| formula | case | theory | remark | result |
|---|---|---|---|---|
| low-density a-InGaZnO4 (ρ = 5.53 g/cm³) | O atom (bonded to 1 In and 2 Ga at 1.80 to 2.17 Å), defect-free quenched configuration #3 | LAK on r2SCAN geometries | such values missed their lab check; a learned potential made the glass | ¹⁷O C_Q 3.93 MHz |
| a-SiO2 (4.1 OH/nm²) | (1-ethyl-1,4-cyclohexadiene)(ethylbenzene)ruthenium adsorbed, in-plane cell area 1.45 nm² | r2SCAN+rVV10 | one patch of a glass that a learned potential made; the reference surface relaxed to a lower form; the slab has a lower form | shift in the slab cell's dipole moment caused by adsorption (positive end towards vacuum counted as positive) -0.19 e Å; ΔZPE for adsorption 0.06 eV; harmonic-limit adsorption entropy at 250 °C, 1 bar -208 J/(mol K) |